According to r2SCAN+rVV10, the reaction O-H* + BCl3 → O-BCl2* + HCl (first ligand exchange) on hydroxylated monoclinic HfO2(-111), with 2.3 terminal OH and 2.3 bridging OH per nm² (1.31 nm² cell) has a final length of the B-O bond formed in the reaction of 1.29 angstrom.
According to ωB97X-D3(BJ), the product complex of the gas-phase ligand exchange BHCl2 + AlH3 → BH2Cl + AlH2Cl (singlet) has an entropy with respect to the infinitely separated reactants (298 K, 1 bar) of -135.1 J/(mol K), a d(Cl–Al) of the additional bond between the reactants of 2.20 angstrom, a Mayer bond order (MBO) of the additional Cl–Al bond linking the reactants of 0.78, a d(B–Al) of the additional bond between the reactants of 2.41 angstrom, a Mayer bond order (MBO) of the additional B–Al bond linking the reactants of 0.21 and a d(B–H) of the additional bond between the reactants of 1.28 angstrom.
At the RPBE//rev-vdW-DF2 level, CH3O-precovered (7.9 nm⁻²), Si-terminated TaSi2(10-12) with adsorbed SiHCl3 (simulation cell of 1.53 nm² in the surface plane) (remark: the same calculation in rev-vdW-DF2 missed its lab check on clean surfaces; the surface itself rearranges; the layer rearranges into a lower form than its reference; an adsorbed state may be short-lived; the layer has a lower arrangement that the search missed; the search may have missed a lower arrangement of the layer; may include a further rebuilding of the surface) shows a surface binding energy of the adsorbate, Eb (negative if bound) of 0.23 eV.
At the r2SCAN+rVV10//rev-vdW-DF2 level, Co(CH2CHCH2)(CO)3* → Co(CH2CHCH)(CO)3* + H* on Co-precovered Co/Si-terminated CoSi(100) (20.5 Co/nm²) (simulation cell of 1.56 nm² in the surface plane) (remark: the same calculation in rev-vdW-DF2 missed its lab check on clean surfaces' barriers; the energy of spin polarization is rev-vdW-DF2's; an adsorbed state may be short-lived; it may split as it lands; DFT didn't follow the whole path; the slab's lower magnetic state isn't used) shows an intrinsic activation energy of the surface step, from the adsorbed reactant of 0.86 eV.